crystal  symmetry  case  theory  result
ScAl3N4  P-43m  -  GW (G0W0@PBE)  computed bandgap energy 4.39 eV
Co3Ni3PdZn  No. 99  -  AM05  density of states within about 0.2 eV of the Fermi energy 1.207 states/eV per atom; electron spin polarization in an energy window around EF -70.81 %; highest spin moment of any atom 1.683 Bohr magnetons
Ca2SeTe  R-3m  -3% biaxial strain in the (10-10) plane  GGA-PBE  volume 28.4 Å3/atom
AgAuSn2  No. 164  -  PET-OMat-S (machine-learned potential)  Voigt–Reuss–Hill shear modulus 13.96 GPa; Hill-averaged Young's modulus 39.01 GPa; elastic stiffness coefficient c11 73.50 GPa; elastic stiffness coefficient c12 61.16 GPa; elastic stiffness coefficient c13 44.82 GPa; elastic stiffness coefficient c33 128.9 GPa